| Formula | System | Functional | Remark | Result |
|---|---|---|---|---|
| SiCl4 adsorbed on Si(100)-(2×1) with one NH2 and one H per dimer, all NH2 on the same side of the row | coverage 0.85 per nm², intact | r2SCAN+rVV10 | - | shortest Si(adsorbate)-N(surface) bond length 1.99 Å; largest change in d(Si–Cl) from the free to the adsorbed molecule 0.110 Å |
| SiHCl3/a-Si3N4 (4.3 NH2 nm⁻², 4.3 NH nm⁻²) | coverage 0.86 per nm², intact | r2SCAN+rVV10 | one small patch, and a learned potential made the glass; the surface is metastable, as it has a lower form | shortest Si(adsorbate)-N(surface) bond length 2.06 Å; shortest hydrogen bond donated by surface N-H groups, H···Cl distance 2.31 Å; largest change in d(Si–Cl) from the free to the adsorbed molecule 0.175 Å; largest change in d(Si–H) from the free to the adsorbed molecule -0.002 Å |
| SiH2(NEt2)2 adsorbed on bare TiN(100) | coverage 0.56 per nm², intact | vdW-DF2 | - | shortest Si(adsorbate)-N(surface) bond length 1.79 Å |
| SiCl4 adsorption on GaN(10-10) bearing Ga–NH2 and N–H terminations, one per top atom | coverage 1.01 per nm², intact | r2SCAN+rVV10 | at best metastable, as a reacted form is lower in r2SCAN+rVV10 | shortest Si(adsorbate)-N(surface) bond length 1.95 Å; shortest hydrogen bond donated by surface N-H groups, H···Cl distance 2.46 Å; largest change in d(Si–Cl) from the free to the adsorbed molecule 0.248 Å |